We ran PBE0-D3(BJ)//ωB97X-D3(BJ) on gaseous Co(C2H5)Cl2I (remark: spin-contaminated; a ground state's spin is unsure) and found that its energy of the quartet relative to the doublet is -19.2 kJ/mol.